{"formula": "BaSr3O8", "sg": "Pmm2", "case": "+2.25% shear strain between [001] and [100]", "xc": "GW (G0W0@PBEsol)", "computed band gap [eV]": 4.79}
{"formula": "AlPS2", "sg": "P2/c", "xc": "DFT-HSE06", "computed band gap [eV]": 0.00}
{"formula": "θ-Al2O3", "sg": "C2/m", "case": "+3.6% uniaxial strain along [100]", "measured": "unstrained Al2O3 (θ, C2/m): band gap = 7.4 eV", "xc": "DFT-r2SCAN", "computed band gap [eV]": 5.45}
{"formula": "RhBiSe", "sg": "P213", "case": "pressurized to 3 GPa", "xc": "DFT-HSE06", "computed band gap [eV]": 0.76}
{"formula": "C11H17NO3", "sg": "P1", "xc": "DD-RSH-CAM", "computed band gap [eV]": 7.88}
{"formula": "Cu2MoCl6", "sg": "R-3", "xc": "r2SCAN+rVV10", "computed band gap [eV]": 0.00}
{"formula": "molybdenum(VI) fluoride", "sg": "P-31m", "xc": "B1WC", "computed band gap [eV]": 5.63}
{"formula": "BaBiCuS3", "sg": "Cmcm", "xc": "DFT-HSE06", "computed band gap [eV]": 2.26}
{"formula": "Ag8CuSn3", "sg": "P3m1", "xc": "DFT (LDA)", "computed band gap [eV]": 0.00}
{"formula": "Sc2FeIn", "sg": "P4/mmm", "xc": "PBEsol+SOC", "computed band gap [eV]": 0.00}
{"formula": "zinc-blende ZnPo", "xc": "B3PW91", "computed band gap [eV]": 0.74}
{"formula": "87R-SiC", "sg": "R3m", "case": "+1.6% biaxial strain in the (0001) plane", "measured": "unstrained SiC (6H, P63mc): band gap = 3.0 eV (298 K)", "xc": "DFT-PBEsol", "computed band gap [eV]": 1.80}
{"formula": "Cs2Rb2AgAuP2", "sg": "C2", "case": "[010], [100] shear strain component = +3.6%", "xc": "DFT-HSE06", "computed band gap [eV]": 1.62}
{"formula": "NaBeP", "sg": "P63/mmc", "xc": "DD-RSH-CAM", "computed band gap [eV]": 2.35}
{"formula": "caesium tribromide", "sg": "R-3m", "xc": "DFT-HSE06", "computed band gap [eV]": 3.39}
{"formula": "1T-TiSeS", "sg": "P3m1", "xc": "r2SCAN+rVV10", "computed band gap [eV]": 0.00}